Computed values

Calculations on a Ga vacancy with added 3 H near the interface of pseudomorphic Al0.25Ga0.75N on GaN(0001) (4.2 Å into the Al0.25Ga0.75N from interface 1, the Ga face, (0001), of GaN against Al0.25Ga0.75N) with DFT-HSE06 (remark: one site in one model; the defect moves or rebonds away from this site; not checked against measurements) yield a dissociation energy into 3 free H atoms, Fermi level at the VBM of GaN of 12.19 eV. With r2SCAN ΔSCF on r2SCAN+rVV10 geometries, we obtain for a C atom (bonded to O and Mo; one of 5 alike) of intact adsorbed Mo(CO)6 on pristine (010) facet of β-phase Ga2O3 (adsorbed at a surface density of 0.73 × 10¹⁴ per cm²) (remark: not checked against measurements; the surface is metastable, as it has a lower form) an initial-state part of the C 1s shift (relative to C bonded to O and Mo in gaseous hexacarbonylmolybdenum) of 1.10 eV. With PBEsol ΔSCF on r2SCAN+rVV10 geometries, we obtain for a surface W atom (bonded to 10 W, and to C of the adsorbate; level with the adsorbate-free surface's top heavy atom; one of 3 alike) beside reacted CF2 (split into CF (on W) and F (on W)) on clean W(110) surface (adsorbed at a surface density of 0.88 × 10¹⁴ per cm²) (remark: its lab check passed, but had no case like this; other products may be lower) a BE(W 4f7/2) relative to the Fermi edge with single-line experimental calibration of 31.18 eV and an EB(W 4f7/2) − EB(substrate W 4f7/2) of -0.21 eV. Calculations on the gas-phase dissociation PCl2(hmds)⁻ → PCl(hmds) + Cl⁻ (hmds: bis(trimethylsilyl)amido) with ωB97M-V//ωB97X-D3(BJ) (remark: not checked against measurements) yield a dissociation energy at 0 K of 0.96 eV. With DFT-r2SCAN, we obtain for a Ga atom (bonded to 4 O; 3.33 Å from the defect) at interstitial H (charge -1; as a hydroxyl; nearest metals Ga at 2.4 Å, Zn at 2.6 Å, In at 2.8 Å, Ga at 3.0 Å and Ga at 3.1 Å) in amorphous phase of In-Ga-Zn-O with 2:3:1 cation stoichiometry (remark: not checked against measurements; a learned potential made the glass; metals trap two of the electrons, and in HSE06 such forms are almost never as stable as charge +1; includes a lasting rearrangement of the glass; without the cell's charged background, about 0.2 eV higher per unit of positive charge; with the core hole its sign may differ) an initial-state ΔBE(Ga 1s) vs. the Ga mean in the defect-free film of -0.13 eV and a Ga 1s BE shift (initial state only, same atom, defective minus pristine) of -0.06 eV. Calculations on Si-doped MgZnO2 (Pmc2₁) with 3.12% of the Mg sites replaced by Si (6.6×10²⁰ cm⁻³) (periodically doped ordered alloy, neutral impurities, r2SCAN cell parameters from before doping, excluding SOC) with DFT-r2SCAN (remark: the same calculation in HSE06 missed its lab check) yield a conductivity effective mass along a for the undoped host with rigid bands filled to the same electron concentration of 0.496 m_0, an electron optical effective mass along b from the rigid bands of the pristine host at equal carrier density of 0.516 m_0 and a c-axis optical effective mass of the undoped host at the same electron density in the rigid-band approximation of 0.505 m_0. Calculations on the reaction Si-C + HBr → Si-Br + H-C of one molecule with one Si-C bond in organosilicate glass (SiCOH) with CH2 as a quarter of its bridges (modelled as Si32C16O48H32) (at one 1.87 Å bond picked for a low product, with the attacked Si bonded to 2 O and 2 C, and the leaving C to 2 H and 2 Si at angles of 103°, 114° and 116° to the bond, with the molecule beside it, before it reacts) with r2SCAN+rVV10 (remark: the glass is a bond-switching model) yield a Bader charge on Si at the site of attack of 3.05 e, a net atomic charge of the leaving C from Bader analysis of -1.44 e, a Bader charge of the bromine from the molecule of -0.22 e and a Bader charge of the transferred hydrogen of 0.22 e. With DFT-r2SCAN, we obtain for an O atom (bonded to 3 In and 1 Ga; 2.89 Å from the defect) at interstitial H (charge -1; as a hydroxyl; nearest metals Ga at 2.6 Å, In at 2.7 Å, In at 2.9 Å, In at 2.9 Å and Ga at 2.9 Å) in amorphous indium-gallium oxide (1:1 In:Ga) (remark: not checked against measurements; a learned potential made the glass; metals trap two of the electrons, and in HSE06 such forms are almost never as stable as charge +1; without the cell's charged background, about 0.2 eV higher per unit of positive charge; with the core hole its sign may differ) an initial-state ΔBE(O 1s) vs. the O mean in the defect-free film of 0.48 eV and an O 1s BE shift (initial state only, same atom, defective minus pristine) of -0.27 eV.